Calculated properties

When the reaction Hf* + 4 F* + 3 Htfac(g) → Hf vacancy + HfF(tfac)3(g) + 3 HF(g) (tfac = trifluoroacetylacetonate) at a top Hf atom (originally bonded to 6 F; already out on the surface, 6.3 Å from its lattice site) on fluorinated m-HfO2(-111) with 18.3 F/nm² (in a rebuilt form of the surface, 1.31 nm² cell) is calculated with ωB97M-V//r2SCAN+rVV10 (remark: r2SCAN+rVV10 missed its lab check on which materials etch; the surface has many rebuilt forms, and lower ones may exist; the surface is metastable, as it has a lower form), the overall reaction energy per atom removed is 1.85 eV.
When the reaction Sc* + 3 F* + PMe3(g) → Sc vacancy + ScF3(PMe3)(g) at a top Sc atom (originally bonded to 6 F) on ScF3(100) (6-fold coordinated site) (1.62 nm² cell) is calculated with RPBE//r2SCAN+rVV10 (remark: not checked against measurements; includes a rearrangement of the surface; the vacancy's form may be peculiar to r2SCAN+rVV10), the overall reaction energy per atom removed is 3.13 eV.
We ran RPBE//r2SCAN+rVV10 on the etch reaction GaF3(s) + 2 NMe3(g) → GaF3(NMe3)2(g) of GaF3 in its bulk form in R-3c (remark: only r2SCAN+rVV10 has a lab check's verdict) and found that its overall reaction energy per atom removed is -0.63 eV.
When the reaction Al* + 3 F* + 3 C2H6(g) → Al vacancy + Al(C2H5)3(g) + 3 HF(g) at a top Al atom (originally bonded to 5 F) on α-AlF3(11-20) (1.39 nm² cell) is calculated with r2SCAN+rVV10 (remark: this method missed its lab check on which materials etch), the overall reaction energy per atom removed is 10.55 eV.
We ran ωB97M-V//r2SCAN+rVV10 on the etch reaction PbF2(s) + HBr(g) → PbFBr(g) + HF(g) of PbF2 in its bulk form in Fm-3m (remark: only r2SCAN+rVV10 has a lab check's verdict) and found that its overall reaction energy per atom removed is 1.95 eV.